Computed values

| Formula | System | Theory | Remark | Energy of the separated products relative to the separated reactants [eV] |
|---|---|---|---|---|
| clean Ru(0001) surface | reaction [C4H9S]* + Ru(tmm)(CO)3 → [C4H9S]Ru(tmm)(CO)2* + CO (Ru(tmm)(CO)3 = tricarbonyl(trimethylenemethane)ruthenium) at a full inhibitor layer of butanethiol (bound by BuSH → C4H9S* + ½ H2; 5.7 per nm²), less one molecule per cell,, 1.57 nm² supercell | rev-vdW-DF2//r²SCAN+rVV10 | not checked against measurements; other bonds change too | 0.47 |